Computed values

| formula | symmetry | case | functional | remark | surface energy per unit area [J/m^2] | expt. |
|---|---|---|---|---|---|---|
| orthorhombic lithium thiogallate (110) | - | 10.1 Å film | r²SCAN | doubtful: it includes the strain energy of another functional's geometry | 0.70 | - |
| cubic zirconium carbide (001) | - | 7.0 Å film | MACE-MPA-0 (machine-learned potential) | - | 2.12 | ZrC (Fm-3m): mean surface energy = 0.9 J/m² |
| BiSbSeTe2 | Cm | (010) surface, 8.5 Å film | PBEsol | - | 0.42 | - |
| CdGa4As4Se | R3m | (11-20) surface, 8.2 Å film | PBE | - | 0.46 | - |